Computed values

DFT-PBE gives PtAs2 (C2/c) (remark: doubtful) an orientationally averaged effective hole mass (harmonic average) of 1.051 m0.